1. monoclinic Ga3Al3As5Sb (Cm), -1% biaxial strain in the (001) plane: GGA-PBE hole effective mass (harmonic mean over directions) 0.133 m_e, energy difference ΔE with respect to the unstrained lattice 2.242 meV/atom, average in-plane stress (σ_xx + σ_yy)/2 (tensile > 0) -1.444 GPa
2. tetragonal SiO2 (I4_1/amd): GGA-PBEsol computed E_gap 6.03 eV; vs experiment: SiO2 (phase not stated): band gap 8.8 eV
3. MoS2, 2D form: DFT-LDA (remark: without LO-TO splitting) top zone-centre optical mode 478 cm^-1
4. monoclinic Al2B3N3P2 (Cm), at 5 GPa: GGA-PBE cell volume per atom 10.0 Å3/atom